IrSi2V (Pmc21) (on the lattice of TiIrSi2) was studied in LDA+SOC, where its average DOS within approximately ±0.2 eV of the Fermi level equals 0.628 states/eV per atom.
Within MACE-MPA-0 (machine-learned potential), Cl6Rb2Te (Fm-3m) is found to have a G_Hill of 3.93 GPa, an E_VRH of 10.05 GPa, a stiffness matrix element C11 of 12.27 GPa, a stiffness matrix element C12 of 5.19 GPa, a stiffness matrix element C44 of 4.22 GPa and a Poisson's ratio (Hill) of 0.278.